Sc₂GeS (R-3m) / r2SCAN / ρ(300 K) for 8 nm × 8 nm wire (r2SCAN, SOC-corrected where applicable): 61.1 μΩ·cm / r2SCAN Drude scattering time τ of electrons at 300 K, including any SOC correction: 23.2 fs / Ziman resistivity ρe-ph at T = 77 K (r²SCAN plus SOC correction, if any): 2.65 μΩ·cm / bare plasma frequency from the r2SCAN functional, after any correction for spin-orbit effects: 2.86 eV / temperature coefficient of resistivity (TCR) due to electron-phonon scattering at 300 K: 0.390 % per K / resistivity anisotropy ρ_max/ρ_min (r2SCAN, with any spin-orbit correction): 1.21
Mn₅V₃Ti₄ (211) surface (Amm2) / r2SCAN / γ_surf: 2.40 J/m^2
In₂GeTe (I-42d) / r2SCAN / λ (r2SCAN, 0.05 holes/atom): 0.315 / logarithmic average phonon frequency ω_log at 0.05 holes per atom in r2SCAN: 9.1 meV / r2SCAN superconducting transition temperature from anisotropic theory with 0.05 holes per atom: 0.0 K / r2SCAN superconducting transition temperature at a doping of 0.05 holes per atom: 0.0 K
Hf₃CaN₄ (P6₃/mmc) / the bands' velocities (r2SCAN, with PBEsol's spin-orbit correction) / bare plasma frequency from the r2SCAN functional, after any correction for spin-orbit effects: 4.64 eV
Zr6Co2N (C2/m) / r2SCAN / G: 49 GPa / elastic modulus (E): 130 GPa
AlZn₂CuTe₄ (I-42m) / r2SCAN / lattice thermal conductivity κa at 300 K from r2SCAN BTE calculations: 11.34 W m-1 K-1 / lattice thermal cond. κ_latt ∥ b (T = 300 K, r2SCAN, Boltzmann eq.): 11.34 W m-1 K-1 / κph ∥ c (300 K, BTE, r2SCAN): 11.22 W m-1 K-1 / mean free path above which phonons carry half of the heat at 300 K (Boltzmann transport, r²SCAN): 204.9 nm / mean κ_lat at 300 K with no phonon–isotope scattering (r2SCAN phonon BTE): 11.59 W m-1 K-1 / r2SCAN four-phonon scattering fraction for heat-carrying modes at 300 K: 15 %
zincblende zinc telluride / r2SCAN / mass density: 5.60 g/cc / energy relative to competing phases: -403 meV per atom / E_coh: 2.43 eV atom⁻¹ [measured: density 5.636 g/cm³ (zincblende), cohesive energy 2.25 eV per atom (298 K)]
platinum sesquisulfide (R-3m) / r2SCAN+D4 / mass density: 8.89 g/cc / energy relative to competing phases: 86 meV per atom / electronic DOS g(EF): 0.20 per eV per atom
NiNbSi (013) surface (Pnma), no spin / r2SCAN / γ_surf: 2.59 J/m^2
HgSr₂N (Cmcm) / r2SCAN / formation energy: -0.66 eV atom⁻¹
PaYTe₄ (R-3m) / r2SCANh / calculated band gap: 1.14 eV
IrSb (P6₃/mmc) / r2SCAN / K0: 178 GPa